DFT results

formula; space group; system; functional; remark; result
4H-SiC; P6₃mc; Si-site Y (Y_{Si}), k configuration on the Si sublattice, M(q = 0) = 1 μ_B, M(q = -1) = 0 μ_B; HSE; -; "mass-weighted structural difference ΔQ = (Σ mi ΔR_i²)^½ between charge states 0 and -1 1.62 amu^½ Å; maximum displacement of any atom between the q = 0 and q = -1 geometries 0.15 angstrom"
clean Ag(111); -; "N atom (in H3N2; bonded to 2 H and N, and to Ag of the surface) of the adsorbed product of the step N2H4 → NHNH2* + H* (N2H4 dissociates at a bond to H), adsorbed at a surface density of 0.87 × 10¹⁴ per cm²"; r2SCAN ΔSCF on r2SCAN+rVV10 geometries; "not checked against measurements; the product may have lower forms"; "N 1s CLS (reference: N bonded to 2 H and N in N₂H₄ gas, adsorbate-free surface WF added) -1.65 eV; initial-state contribution to the N 1s core-level shift relative to N bonded to 2 H and N in gas-phase N₂H₄ (work function of the adsorbate-free surface added) 1.69 eV; N 1s binding-energy shift due to final-state screening (relative to N with bonds to 2 H and N in N₂H₄ vapour, after adding the adsorbate-free surface's work function) -3.34 eV"
Si₃H₈* + Cl* → SiH₃SiH₂SiH₂* + HCl* step on Si-terminated NiSi₂(111) bearing a Cl precoverage of 8.7 atoms per nm²; -; 1.15 nm² of surface per periodic cell; RPBE//rev-vdW-DF2; "the surface itself rearranges; the layer rearranges into a higher form than its reference, and a lower one may exist; the barrier may be too high, as the path starts above the reactants' lowest state; only an estimate, as no saddle converged"; "activation energy relative to the separately adsorbed reactants 3.28 eV; reverse activation energy relative to the separately adsorbed products 2.39 eV"
Ru₂Al₃; I4/mmm; free-standing (101) slab, 1.26 nm thick,, atomic layers: 21, termination: Al on both faces, as-cut spacing to next Al layer: 0.58 Å; r²SCAN; this method missed its lab check on elements' work functions; WF 4.02 eV